Simulation summary

Sb4Se3 (space group Pnma), at 1.5 GPa | HSE06+D3(BJ) | theoretical band-gap energy: 1.40 eV
yttrium gold silicide YAu2Si2 (space group I4/mmm) | DFT (r2SCAN) | lowest optical phonon frequency at Γ (imaginary shown as negative): 45.57 cm^-1
intermetallic TiMoPtAl3 (space group Amm2) | DFT (LDA) | DOS within ~0.2 eV of EF: 0.318 states/eV per atom
V2Pt3Zn (space group P4/mmm), +0.75% uniaxial strain along [001] | hybrid DFT (HSE06) (remark: without LO-TO splitting) | highest optical phonon frequency at Γ: 311 cm^-1